Calculated properties

Within hybrid DFT (HSE06), substitutional Gd on the Ge site in α-GeSe is found to have a distance from the Gd atom to its nearest neighbour, Se (charge +1) of 2.87 Å and a displacement of the Gd atom from the lattice site (charge +1) of 0.62 Å.